Simulation summary

LiCoFeO3 in C2/m, gap: HSE06, wavelength: 589, thickness: 500 by r2SCAN+U => calculated Kane parameter E$_p$ for the transition across the lowest direct bandgap 0.00 eV
Lu3TeS2Br3 in P21/m, gap: HSE06, wavelength: 589, thickness: 500 by r2SCAN+D4 => calculated Kane parameter E$_p$ for the transition across the lowest direct bandgap 0.00 eV
trigonal I7 S1 Ta3 in P3m1, No. 156, gap: HSE06, wavelength: 808, thickness: 500 by r2SCAN+rVV10 => calculated Kane parameter E$_p$ for the transition across the lowest direct bandgap 0.05 eV
orthorhombic Br3 Cd1 Cs1 in Imma, No. 74, gap: HSE06, wavelength: 589, thickness: 500 by r2SCAN+rVV10 => calculated Kane parameter E$_p$ for the transition across the lowest direct bandgap 0.00 eV
cubic O3 Rb2 Sn2 in I2$_1$3, No. 199, gap: G0W0, wavelength: 450, thickness: 500 by r2SCAN+rVV10 => calculated Kane parameter E$_p$ for the transition across the lowest direct bandgap 3.63 eV
trigonal As6 Cu2 Li7 Lu3 in P31m, No. 157, gap: HSE06, wavelength: 1064, thickness: 500 by r²SCAN => calculated Kane parameter E$_p$ for the transition across the lowest direct bandgap 0.03 eV
hexagonal Ga1 Lu1 O3 in P6$_3$/mmc, No. 194, gap: HSE06, wavelength: 589, thickness: 500 by r²SCAN => calculated Kane parameter E$_p$ for the transition across the lowest direct bandgap 2.04 eV
tetragonal Au1 Cs2 F6 K1 in P4/mmm, No. 123, gap: HSE06, wavelength: 589, thickness: 500 by r2SCAN+rVV10 => calculated Kane parameter E$_p$ for the transition across the lowest direct bandgap 0.00 eV
monoclinic Cs1 I6 Nb1 in C2/c, No. 15, gap: HSE06, wavelength: 589, thickness: 500 by r2SCAN+rVV10 => calculated Kane parameter E$_p$ for the transition across the lowest direct bandgap 0.11 eV
TeO3 in R-3c, gap: HSE06, wavelength: 589, thickness: 500 by r²SCAN => calculated Kane parameter E$_p$ for the transition across the lowest direct bandgap 0.00 eV
Y2ScH3Te3 in P-62m, gap: G0W0, wavelength: 480, thickness: 500 by r2SCAN+rVV10 => calculated Kane parameter E$_p$ for the transition across the lowest direct bandgap 7.48 eV
triclinic Au2 Ba1 C6 Cd1 N6 in P1, No. 1, gap: HSE06, wavelength: 589, thickness: 500 by r²SCAN => calculated Kane parameter E$_p$ for the transition across the lowest direct bandgap 2.92 eV